Simulation summary

## extra Al atom adsorbed on the terminating Al layer of CsCl-type RhAl(111), ideal cut, lowest-energy termination
r2SCAN + transition-state theory with r2SCAN vibrations results
remark: this method missed its lab check on pure metals' adatoms; this ideal face wouldn't be stable in equilibrium
log₁₀(Dd / cm² s⁻¹) at 300 °C: -10.6

## Sc surface vacancy on CrB-structured ScSi(010) with mixed Sc–Si termination, ideal cut, lowest-energy termination
PBEsol + transition-state theory with r2SCAN vibrations results
remark: the same calculation in r2SCAN missed its lab check on pure metals' adatoms
log10 of the [001]-direction defect diffusion coefficient in cm²/s at 300 °C: -28.0
log10 of the mass-transfer surface diffusivity δs·Ds in cm^3/s along [001] at 100 °C, stoichiometric composition: -59.5
log10 of the mass-transfer surface diffusivity δs·Ds in cm^3/s along [001] at 300 °C, stoichiometric composition: -41.9
log10 of the mass-transfer surface diffusivity δs·Ds in cm^3/s along [001] at 400 °C, stoichiometric composition: -37.0

## vacant Si site on the Si-terminated (011) facet of IrSi (structure type MnP), ideal cut, lowest-energy termination
RPBE + transition-state theory with r2SCAN vibrations results
remark: the same calculation in r2SCAN missed its lab check on pure metals' adatoms; the perfect crystal would probably distort at 0 K; a lower path may exist; the crystal distorts easily, so it may depend on the cell
log10 of the [100]-direction defect diffusion coefficient in cm²/s at 300 °C: -21.6

## orthorhombic TiSi (titanium monosilicide) (Pnma), titanium monovacancy (V(Ti))
r2SCAN + transition-state theory with r2SCAN vibrations results
remark: this method missed its lab check on diffusion in compounds
log₁₀ of the defect's own diffusivity parallel to c (cm²/s, not multiplied by defect concentration) at 300 °C: -31.5

## Al vacancy on Al-terminated L12 Al3Zr(110), ideal cut, lowest-energy termination
PBEsol + transition-state theory with r2SCAN vibrations results
remark: the same calculation in r2SCAN missed its lab check on pure metals' adatoms
log10 of the surface-defect hopping diffusivity in cm²/s at 300 °C, transverse to [001]: -10.3
log₁₀ δD (surface mass transport, cm³/s, 100 °C, across [001], stoichiometric): -28.4
log₁₀ δD (surface mass transport, cm³/s, 300 °C, across [001], stoichiometric): -22.1
log₁₀ δD (surface mass transport, cm³/s, 400 °C, across [001], stoichiometric): -20.3

## Ru2Al3 (I4/mmm), Ru-Al divacancy
PBEsol + transition-state theory with r2SCAN vibrations results
remark: the same calculation in r2SCAN missed its lab check on diffusion in compounds; a lower path may exist; uses lower magnetic states in which it wasn't relaxed
log₁₀ of the defect's own diffusivity parallel to c (cm²/s, not multiplied by defect concentration) at 300 °C: -22.0

## the Al vacancy on Al-terminated Cmmm Al2Ti(001), ideal cut, lowest-energy termination, with the a axis shorter than b
RPBE + transition-state theory with r2SCAN vibrations results
remark: the same calculation in r2SCAN missed its lab check on pure metals' adatoms; this ideal face wouldn't be stable in equilibrium
log10 of the [100]-direction defect diffusion coefficient in cm²/s at 300 °C: -5.5
log10 of the mass-transfer surface diffusivity δs·Ds in cm^3/s along [100] at 100 °C, stoichiometric composition: -22.2
log10 of the mass-transfer surface diffusivity δs·Ds in cm^3/s along [100] at 300 °C, stoichiometric composition: -18.1
log10 of the mass-transfer surface diffusivity δs·Ds in cm^3/s along [100] at 400 °C, stoichiometric composition: -17.0

## tetragonal Hf2Si (dihafnium silicide) (I4/mcm), native hafnium interstitial (Hf(i))
r2SCAN + transition-state theory with r2SCAN vibrations results
remark: this method missed its lab check on diffusion in compounds; a lower path may exist
log10 of the basal-plane defect diffusion coefficient in cm²/s at 300 °C: -5.0

## the Al adatom on Al/Au-terminated fluorite AuAl2(110), ideal cut
RPBE + transition-state theory with r2SCAN vibrations results
remark: the same calculation in r2SCAN missed its lab check on pure metals' adatoms; this ideal face wouldn't be stable in equilibrium
log10 of the [-110]-direction defect diffusion coefficient in cm²/s at 300 °C: -5.1

## LuSi (Cmcm), Si vacancy
RPBE + transition-state theory with r2SCAN vibrations results
remark: the same calculation in r2SCAN missed its lab check on diffusion in compounds
log₁₀ of the defect's own diffusivity parallel to c (cm²/s, not multiplied by defect concentration) at 300 °C: -8.8

## Lu adatom on Al/Lu-terminated C15 Al2Lu(110), ideal cut, lowest-energy termination
PBEsol + transition-state theory with r2SCAN vibrations results
remark: the same calculation in r2SCAN missed its lab check on pure metals' adatoms; its lowest form is Lu on Al's site plus Al adatom; this ideal face wouldn't be stable in equilibrium
log10 of the [-110]-direction defect diffusion coefficient in cm²/s at 300 °C: -16.6
log10 of the mass-transfer surface diffusivity δs·Ds in cm^3/s along [-110] at 100 °C, stoichiometric composition: -39.3
log10 of the mass-transfer surface diffusivity δs·Ds in cm^3/s along [-110] at 300 °C, stoichiometric composition: -28.9
log10 of the mass-transfer surface diffusivity δs·Ds in cm^3/s along [-110] at 400 °C, stoichiometric composition: -26.0

## Ni adatom on Ni/Si-terminated δ-Ni2Si(001), ideal cut, lowest-energy termination
r2SCAN + transition-state theory with r2SCAN vibrations results
remark: this method missed its lab check on pure metals' adatoms; this ideal face wouldn't be stable in equilibrium
log10 of the surface-defect hopping diffusivity in cm²/s at 300 °C, transverse to [010]: -12.0

## Ni vacancy on Al/Ni-terminated D513 Ni2Al3(11-20), ideal cut
r2SCAN + transition-state theory with r2SCAN vibrations results
remark: this method missed its lab check on pure metals' adatoms; a lower path may exist; this ideal face wouldn't be stable in equilibrium
log10 of the [001]-direction defect diffusion coefficient in cm²/s at 300 °C: -19.0
log10 of the mass-transfer surface diffusivity δs·Ds in cm^3/s along [001] at 100 °C, stoichiometric composition: -39.9
log10 of the mass-transfer surface diffusivity δs·Ds in cm^3/s along [001] at 300 °C, stoichiometric composition: -29.1
log10 of the mass-transfer surface diffusivity δs·Ds in cm^3/s along [001] at 400 °C, stoichiometric composition: -26.1

## missing Al atom in the fcc Al(311) surface, ideal cut
PBEsol + transition-state theory with r2SCAN vibrations results
remark: the same calculation in r2SCAN missed its lab check on pure metals' adatoms
log10 of the [0-11]-direction defect diffusion coefficient in cm²/s at 300 °C: -6.8
log₁₀ δD (surface mass transport, cm³/s, 100 °C, along [0-11]): -20.4
log₁₀ δD (surface mass transport, cm³/s, 300 °C, along [0-11]): -16.8
log₁₀ δD (surface mass transport, cm³/s, 400 °C, along [0-11]): -15.8

## the Al vacancy on Al-terminated I4/mmm Al4Ca(101), ideal cut, lowest-energy termination
RPBE + transition-state theory with r2SCAN vibrations results
remark: the same calculation in r2SCAN missed its lab check on pure metals' adatoms; this ideal face wouldn't be stable in equilibrium
log10 of the surface-defect hopping diffusivity in cm²/s at 300 °C, transverse to [010]: -5.5
log₁₀ δD (surface mass transport, cm³/s, 100 °C, across [010], stoichiometric): -19.6
log₁₀ δD (surface mass transport, cm³/s, 300 °C, across [010], stoichiometric): -15.2
log₁₀ δD (surface mass transport, cm³/s, 400 °C, across [010], stoichiometric): -14.0

## monoclinic AlCu (C2/m), aluminum monovacancy (V(Al)), cell with β = 125°
RPBE + transition-state theory with r2SCAN vibrations results
remark: the same calculation in r2SCAN missed its lab check on diffusion in compounds; its lowest form is Cu vacancy plus Cu on Al's site
lg D of the migrating defect in the [010] direction (b axis), D in cm² s⁻¹, 300 °C: -9.1

## Si_ad on Si/Zr-terminated ZrSi(001) (CrB type), ideal cut
r2SCAN + transition-state theory with r2SCAN vibrations results
remark: this method missed its lab check on pure metals' adatoms; this ideal face wouldn't be stable in equilibrium
log10 of the [100]-direction defect diffusion coefficient in cm²/s at 300 °C: -12.2

## orthorhombic CaSi (calcium monosilicide) (Cmcm), substitutional Si on the Ca sublattice paired with a single Ca vacancy
r2SCAN + transition-state theory with r2SCAN vibrations results
remark: this method missed its lab check on diffusion in compounds; a lower path may exist; uses lower magnetic states in which it wasn't relaxed
lg D of the migrating defect in the [100] direction (a axis), D in cm² s⁻¹, 300 °C: -10.7

## the Hf vacancy on Hf/Si-terminated C49 HfSi2(001), ideal cut
RPBE + transition-state theory with r2SCAN vibrations results
remark: the same calculation in r2SCAN missed its lab check on pure metals' adatoms; its lowest form is Si vacancy plus Si on Hf's site; a lower path may exist; this ideal face wouldn't be stable in equilibrium
log10 of the [100]-direction defect diffusion coefficient in cm²/s at 300 °C: -18.1
log10 of the mass-transfer surface diffusivity δs·Ds in cm^3/s along [100] at 100 °C, stoichiometric composition: -42.0
log10 of the mass-transfer surface diffusivity δs·Ds in cm^3/s along [100] at 300 °C, stoichiometric composition: -30.0
log10 of the mass-transfer surface diffusivity δs·Ds in cm^3/s along [100] at 400 °C, stoichiometric composition: -26.7

## cubic RuAl (ruthenium aluminide) (Pm-3m), aluminum monovacancy (V(Al))
r2SCAN + transition-state theory with r2SCAN vibrations results
remark: this method missed its lab check on diffusion in compounds; its lowest form is Ru vacancy plus Ru on Al's site; uses lower magnetic states in which it wasn't relaxed
log10(D_defect / cm² s⁻¹) at 300 °C: -25.3

## Al2Ca (Fd-3m), Ca on Al's site paired with one Al vacancy
RPBE + transition-state theory with r2SCAN vibrations results
remark: the same calculation in r2SCAN missed its lab check on diffusion in compounds
log10(D_defect / cm² s⁻¹) at 300 °C: -11.6

## the Rh vacancy on fcc Rh(100), ideal cut
r2SCAN + transition-state theory with r2SCAN vibrations results
remark: this method missed its lab check on pure metals' adatoms; may include the magnetism of the slab's underside; uses lower magnetic states in which it wasn't relaxed
log₁₀(Dd / cm² s⁻¹) at 300 °C: -10.3
decimal logarithm of the surface diffusion product δD_s in cm³/s at 100 °C: -31.2
decimal logarithm of the surface diffusion product δD_s in cm³/s at 300 °C: -23.3
decimal logarithm of the surface diffusion product δD_s in cm³/s at 400 °C: -21.2

## vacant Si site on the Si-terminated (101) facet of NiSi (structure type MnP), top atoms shifted to the lowest form found in the cut's own cell
PBEsol + transition-state theory with r2SCAN vibrations results
remark: the same calculation in r2SCAN missed its lab check on pure metals' adatoms; a lower path may exist; this form of the face wouldn't be stable in equilibrium
log10 of the surface-defect hopping diffusivity in cm²/s at 300 °C, transverse to [010]: -17.8
log₁₀ δD (surface mass transport, cm³/s, 100 °C, across [010], stoichiometric): -44.8
log₁₀ δD (surface mass transport, cm³/s, 300 °C, across [010], stoichiometric): -33.0
log₁₀ δD (surface mass transport, cm³/s, 400 °C, across [010], stoichiometric): -29.7

## Pd_ad on Pd/Si-terminated Pd2Si(10-10) (Fe2P type), ideal cut, lowest-energy termination
r2SCAN + transition-state theory with r2SCAN vibrations results
remark: this method missed its lab check on pure metals' adatoms; the vibrations may not be converged with the k-points; a lower path may exist; the crystal distorts easily, so it may depend on the cell; may be far off, as the crystal is nearly unstable
log10 of the surface-defect hopping diffusivity in cm²/s at 300 °C, transverse to [001]: -17.6
log₁₀ δD (surface mass transport, cm³/s, 100 °C, across [001], stoichiometric): -37.5
log₁₀ δD (surface mass transport, cm³/s, 300 °C, across [001], stoichiometric): -27.9
log₁₀ δD (surface mass transport, cm³/s, 400 °C, across [001], stoichiometric): -25.2